First-principles data

At the PBEsol on r2SCAN geometries level, Hf migration by the vacancy mechanism in NbSi2 [P6222] (on Nb's site, paired with a vacancy of Nb) (remark: the same calculation in r2SCAN missed its lab check; an upper bound) shows an activation energy of diffusion at a fixed vacancy concentration of 4.83 eV. At the HSE06-D3(BJ)//r2SCAN+rVV10 level, a neutral Sb atom on Si's site in H/Si(001)-(2×1) surface subjected to +1.5% in-plane biaxial strain (2.44 nm² cell) (remark: r2SCAN+rVV10 missed its lab check; a state is metallic, and so sensitive to the k-mesh; its electronic state is in doubt) shows a segregation energy from the ninth atomic layer to the sixth atomic layer (negative if favourable) of -0.04 eV and a segregation energy from the ninth atomic layer to the top atomic layer, with that site's H gone to the gas as ½ H2 (negative if favourable) of -1.03 eV. According to RPBE ΔSCF on r2SCAN+rVV10 geometries, an O atom (bonded to W) of intact adsorbed WOCl4 on Ir(111) slab with a p(2×2) array of O adatoms in threefold fcc positions (¼ monolayer) (coverage 0.98 per nm²) (remark: its lab check passed, but had no case like this; partly dissociated, with a bond stretched by over 18%; at best metastable, as a reacted form is lower; a bond of the surface opens) has a core-level O 1s binding energy (from the Fermi level, calibrated to one measured line) of 529.86 eV. At the DFT-HSE06 level, interstitial H near the Si3N4/Si(111) interface (3.1 Å into the amorphous Si3N4 from interface 2, bonded to 2 Si at charge +1, bonded to 1 Si at charge -1) (remark: one site in one model; one charge is only metastable; includes a wider rearrangement of the stack; the H stays a proton, with its electrons on the stack's own atoms; not converged with the cell's size; this method missed its lab check) shows a transition level above valence band of Si (+1/0) of 1.74 eV, a transition level below conduction band of Si (+1/0) of -0.61 eV, a transition level above valence band of amorphous Si3N4 (+1/0) of 3.07 eV and a transition level below conduction band of amorphous Si3N4 (+1/0) of 1.38 eV. At the DFT-HSE06 level, V_Ga near the interface of SiO2 on the polar faces of Al0.25Ga0.75N (1.2 Å into the Al0.25Ga0.75N from interface 2, the N face, (000-1), of Al0.25Ga0.75N against SiO2, at a site bonded to 4 N) (remark: one site in one model; this method missed its lab check) shows an isotropic N-14 hyperfine coupling of the atom with the most spin (charge state +2) of 22.8 MHz. According to rev-vdW-DF2, the band of the Si-N stretch of N bonded to three Ga and Si (mixed with the symmetric Ga-N stretch of N bonded to three Ga and Si; one mode per cell) at the reacting site after the step SiMe3(NMe2) → SiMe3* + NMe2* on bare GaN(10-10) (1.0 nm² cell) (remark: the product may have lower forms) has a harmonic wavenumber of 734 cm-1. According to DFT-r2SCAN, a P substitutional paired with a P substitutional (P_{Ge}–P_{Ge}) in Ge (net spin 0 μB at charge +2 and 1 μB at charge +1) (remark: the pair isn't bound at some charges; one charge would lose its carrier to a band) has a mass-weighted displacement ΔQ between the charge states (+2/+1) of 3.54 amu^½ Å and a largest displacement of an atom between the charge states (+2/+1) of 0.21 Å. According to r2SCAN on HSE06 geometries, F on O's site next to Y on Hf's site in HfZrO4 [Pc] (polar orthorhombic phase, Hf and Zr in alternate (001) planes, charge -1, spin 1/2, on the O site with 1 Hf and 2 Zr at a mean 2.11 Å, about C1 symmetry, nucleus: F with 2 Zr at 2.18 to 2.23 Å and 1 Y at 2.32 Å, part of the defect, 2.18 Å from the atom with the most spin) (remark: this charge is never the stable one) has a net spin on the atom (in its Voronoi cell) of 0.014 electrons.